Calculations on an In atom (bonded to 5 O; 2.40 Å from the defect) at an O vacancy with one H 3.2 Å away (charge -1; as H on metal; the missing O was bonded to 4 In; the metals nearest to the vacant site are In at 1.8 Å, In at 1.8 Å, In at 2.4 Å, In at 3.8 Å and In at 3.8 Å) in amorphous In-Ga oxide (In:Ga = 3:1) with HSE06 on r2SCAN geometries (remark: such values missed their lab check, which had only other elements; a learned potential made the glass; metals trap two of the electrons, and in HSE06 such forms are almost never as stable as charge +1; the sign means little, as η is near 1) yield an indium-115 quadrupolar coupling C_Q of 248 MHz.

With HSE06, we obtain for the Cd-Cd pair (Cd_In–Cd_In) in InP (charge -1, spin 1/2, about C2v symmetry, nucleus: In with 4 P at 2.54 to 2.57 Å, 4.88 Å from the atom with the most spin, mean of 4 alike) (remark: probably depends on the cell's size; the isotropic part lacks core polarization) a ¹¹⁵In hyperfine A-tensor eigenvalue with the smallest absolute value of -31.5 MHz, an intermediate-magnitude principal value of the ¹¹⁵In hyperfine tensor of -32.1 MHz and an A(¹¹⁵In) principal value (largest in magnitude) of -33.8 MHz.

Calculations on Cr incorporated on the Al sublattice in tetragonal ordered In0.5Al0.5P (P-4m2, #115) with HSE06 (remark: a charge may not be stable; this method missed its lab check) yield a lower limit of the stable charge states of -2 e.

With HSE06, we obtain for the N-N pair (N_O–N_O) in rutile GeO2 (charge +1, spin 1/2, about C1 symmetry, nucleus: N with 1 N at 1.44 Å and 2 Ge at 1.92 to 1.93 Å, part of the defect and with the most spin) (remark: this charge is never the stable one) a ¹⁴N isotropic hyperfine coupling constant of 38.7 MHz, a nitrogen-14 anisotropic hyperfine parameter (A∥ − a)/2 of 37.4 MHz, a ¹⁴N NQCC of -4.50 MHz, a quadrupolar asymmetry parameter ηQ of 0.44, a spin density integrated over the atom's Voronoi cell of 0.709 electrons and a local s-channel spin population (PAW-sphere projection) of 0.023 electrons.

With optB88-vdW//rev-vdW-DF2, we obtain for the reaction Ru(C6H6)(chd)* + O* → Ru(cyclo[CCHCHCHCHCH])(chd)* + OH* on Ru(0001) precovered with 7.5 O per nm² (1.59 nm² cell, chd: 1,3-cyclohexadiene) (remark: the same calculation in rev-vdW-DF2 missed its lab check on clean surfaces' barriers; a lower path, on which other bonds change too, may exist) an Ea relative to separately adsorbed reactants of 1.41 eV.

Calculations on the reaction O-H* + TiCl4 → O-TiCl3* + HCl (first ligand exchange) on AlN(10-10) with OH and H coadsorbed on all surface Al and N sites, respectively (one per site) (simulation cell of area 0.93 nm²) with transition-state theory on RPBE//r2SCAN+rVV10 (remark: r2SCAN+rVV10 missed its lab check on barriers; a higher saddle may lie on the way; other bonds change too; this method's largest rise lies between other states) yield a log10(r/s⁻¹) per free site from the gas at 1 Torr and 400 °C of -5.7.

Calculations on an In atom (with a share of the trapped electrons; neighbours O at 2.23, 2.24, 2.28, 2.36 and 2.45 Å; nearest metal Zn at 2.61 Å; 3.31 Å from the defect) at interstitial H (charge -1; as a hydroxyl; nearest metals Ga at 2.3 Å, Ga at 2.5 Å, Ga at 2.5 Å, Ga at 2.9 Å and In at 3.3 Å) in amorphous oxide with a metal composition of In:Ga:Zn = 1:4:1 with r²SCAN (remark: such values missed their lab check, which had only other elements; a learned potential made the glass; metals trap two of the electrons, and in HSE06 such forms are almost never as stable as charge +1; includes a lasting rearrangement of the glass) yield an indium-115 quadrupolar coupling C_Q of -317 MHz and a ηQ of 0.33.

Calculations on a tetragonal PbTiO3(001) film (space group P4mm) between two short-circuited RuO2-terminated SrRuO3(001) electrodes (17 cation planes thick, ending in PbO, cubic perovskite SrRuO3 strained to fit the film, abrupt single-domain model, with La in place of all the outermost cations at its top interface, polarized away from the top interface, reached by spontaneous reversal from the opposite polarity) with TASK on r2SCAN+rVV10 geometries (remark: not checked against measurements; sensitive to spin; carriers spilled into the film in r2SCAN+rVV10, so barriers and fields reflect a pinned band edge, not the interface) yield an electric field in the film perpendicular to the interfaces (positive in the polarisation direction) of -2.9 MV/cm.

Calculations on Sc incorporated on the Al sublattice in α-Al2O3 (charge state -1, total spin 1/2, approximate point group C1) with r2SCAN on HSE06 geometries yield a combined contribution of all aluminum atoms to the net spin magnetisation of 0.07 electrons, a combined contribution of all oxygen atoms to the net spin magnetisation of 0.26 electrons and a combined contribution of all scandium atoms to the net spin magnetisation of 0.66 electrons.

Calculations on oxygen at an interstitial site near the junction of orthorhombic-phase HfO2(100) and amorphous SiO2 (0.5 Å into the amorphous SiO2 layer from interface #1, charge-+1 geometry bonded to 1 Hf + 1 O, charge--2 geometry bonded to 1 Hf + 1 Si) with TASK (remark: one site in one model; the same calculation in HSE06 missed its lab check) yield a trap level Et(+1/-2) referenced to EV of orthorhombic HfO2 of 1.24 eV.

Calculations on C on O's site next to S on O's site in monoclinic HfO2 (P21/c) (in its lowest form at each charge) with r²SCAN (remark: its two charges lie on unlike sites or axes; not checked against measurements) yield a (1+/0) defect level above the top of the valence band of 2.39 eV, a pressure derivative of the (+1/0) level position above the valence-band maximum of 6 meV/GPa and a pressure coefficient of the energy separation from the (+1/0) level up to the CBM of 0 meV/GPa.

Calculations on an O atom (bonded to 1 Si at 1.67 Å and 2 Hf at 2.13 to 2.24 Å; bonded to the added Si; 4.4 Å into the monoclinic HfO2(001) from the electrode's outer plane) at Si on Hf's site (2.9 Å into the monoclinic HfO2(001) from the electrode's outer plane) in a stack of Ti3AlC(001)/monoclinic HfO2(001)/Ti3AlC(001) with LAK ΔSCF on r2SCAN geometries (remark: atoms' shifts narrowly missed their lab check; one small model of the interface; the stack's own moments are left out; the oxide's binding energies are probably too high) yield a Fermi-level-referenced O 1s binding energy (calibrated with one measured line) of 532.69 eV.